First-principles data

Task: estimate the HSE06 ΔSCF on r2SCAN+rVV10 geometries result for an In atom (bonded to 3 C) of gaseous triethylindium (InEt3) (molecule in isolation) (remark: its lab check passed, but lacked some of these elements).
Answer: BE(In 3d5/2) − BE(In 3d5/2, In bonded to 3 C in gaseous InMe3) -0.36 eV

Task: estimate the DD-PBE0 on HSE06 geometries result for the Zn(Si)–Ge(Si) complex in c-Si (-1 charge state, S = 1/2, symmetry close to Cs) (remark: sensitive to the k-mesh).
Answer: integrated spin density summed over all Ge sites 0.26 electrons, integrated spin density summed over all Si sites 0.62 electrons and integrated spin density summed over all Zn sites 0.11 electrons